First-principles data

Compound, Symmetry, Functional, Result
monoclinic RhNa2KF6, P21/c, r²SCAN shifted to the HSE06 gap, refractive index in the long-wavelength limit 1.48; ε_inf 2.19; refractive index at 589 nm 1.49; static electronic birefringence 0.009; birefringence at 589 nm 0.009; νd 58
triclinic RuRhLa2O8, P-1, r2SCAN meta-GGA, 45 component of the elastic stiffness tensor in Voigt notation -3.9 GPa; 46 component of the elastic stiffness tensor in Voigt notation 10.5 GPa; 56 component of the elastic stiffness tensor in Voigt notation 12.9 GPa
orthorhombic RhCo2W, Ama2, r2SCAN meta-GGA, average volume per atom 12.5 Å^3/atom
triclinic C9H14N4O, P-1, r²SCAN+rVV10, 45 component of the elastic stiffness tensor in Voigt notation -1.6 GPa; 46 component of the elastic stiffness tensor in Voigt notation 0.8 GPa; 56 component of the elastic stiffness tensor in Voigt notation -2.6 GPa